Calculated properties

A freestanding sheet of Mo3SeS5 was studied in GFN1-xTB (tight binding) (remark: doubtful: the cell and its end members may not have kept one structure), where its energy of mixing from MoSe2 and MoS2 as such sheets equals -5.046 meV/atom.